First-principles data

## triclinic BaNaP3O9 [P-1]
r2SCAN+rVV10 results
G: 24 GPa
modulus of elasticity in tension: 61 GPa

## tetragonal ordered ZnTe0.5Se0.5(112) slab [P-4m2]
r2SCAN results
γ_surf: 0.33 J/m^2

## chalcopyrite InAgSe2 [I-42d]
r2SCAN results
E_rel (α-NaFeO2 type): 66 meV atom⁻¹

## hexagonal MnHfGe [P-62m]
the RPA on a reaction (on r2SCAN's orbitals) results
−ΔE_RPA for N2 uptake: 4.38 eV per molecule

## tetragonal Mn2Ba3O7 [I4/mmm]
r2SCAN+U results
formation energy: -2.54 eV/atom

## trigonal WTiP2(20-21) slab [P-3m1]
r2SCAN results
γ_surf: 1.78 J/m^2

## Sr2TeF2 [I4/mmm]
r2SCAN+rVV10 results
bulk modulus K: 53 GPa

## CaMg2P2 [P-3m1]
AFQMC on the volume (with the RPA's size correction and r2SCAN+rVV10's curve) results
bulk modulus from auxiliary-field quantum Monte Carlo: 59.5 GPa
V_AFQMC: 21.41 Å^3/atom

## Cu9Fe9S16 [P-42m]
r2SCAN results
remark: the magnetic order is undecided
maximum on-site magnetic moment: 3.38 μB
magnetisation μ_0M: 0.06 T
absolute value of the spin polarization at E_F: 46 %
E(lowest non-FM order) − E(FM): -217 meV per magnetic atom

## orthorhombic Al5As2PSe3 [Pmm2]
r2SCAN results
formation energy: -0.81 eV/atom

## orthorhombic Zn11Zr3(100) slab [Immm]
r2SCAN results
WF: 4.58 eV

## orthorhombic Cu6Nd2Ba4O13 [Fmmm]
r2SCAN results
volume per atom: 14.4 Å^3/atom

## hexagonal Ti4SiN3 [P63/mmc]
PBEsol results
G: 150 GPa
modulus of elasticity in tension: 371 GPa

## monoclinic Sc2GeTe4 [C2/m]
AFQMC on cohesion (with the RPA's size correction) results
AFQMC atomization energy per atom: 3.991 eV/atom
proportion of the cohesion energy arising from correlation effects: 47 %

## Mn2As2O7 [C2/m]
derived from the RPA on the spins' coupling (on r2SCAN+U's orbitals) results
remark: too small to rank the orders
energy gain of the best antiparallel spin arrangement over parallel alignment in the random phase approximation: 2.8 meV per magnetic atom

## monoclinic AlZnCu4 [C2/m]
r2SCAN results
formation energy: -0.14 eV/atom

## wurtzite GaAs(21-30) slab [P63mc]
r2SCAN results
γ_surf: 0.64 J/m^2
experiment: GaAs (F-43m): surface energy = 0.76 J/m² (single crystal, (110) face, double cantilever beam)

## monoclinic Na2H5B [Cm]
HSE06 results
calculated bandgap: 5.69 eV

## monoclinic YAs3Te6 [P21/m]
r2SCAN+rVV10 results
G: 16 GPa
modulus of elasticity in tension: 41 GPa

## TiMn2B4 [Immm], (001) surface
r2SCAN results
WF: 3.70 eV

## hexagonal Sn3Ti5O(10-12) slab [P63/mcm]
r2SCAN results
WF: 4.16 eV

## trigonal AlCo4Fe [P3m1]
r2SCAN results
maximum on-site magnetic moment: 2.99 μB
magnetisation μ_0M: 1.65 T
absolute value of the spin polarization at E_F: 57 %
E(lowest non-FM order) − E(FM): 96.7 meV per magnetic atom

## CuZnTe2 [I-42d], (101) surface
r2SCAN+rVV10 results
WF: 5.29 eV

## rhombohedral Al2Sr3O6 [R-3]
r2SCAN results
bulk modulus K: 104 GPa